{"compound": "monoclinic HfO2", "system": "Ag-on-Hf substitution, charge -2, spin 1/2, about C1 symmetry, nucleus: Hf with 7 O at 1.97 to 2.25 Å, 3.82 Å from the atom with the most spin", "method": "DD-PBE0 on HSE06 geometries", "remark": "hardly checked against measurements for such a metal; the isotropic part lacks core polarization", "Hf-177 isotropic HFCC [MHz]": 6.46, "¹⁷⁷Hf dipolar HFC A_dip (A∥ = A_iso + 2A_dip) [MHz]": 0.97}